First-principles data

crystal	case	theory	shortest Cl(adsorbate)-Pd(surface) bond length [angstrom]
atomic Cl adsorbed on bare Pd(111)	coverage 0.95 per nm²	RPBE	2.48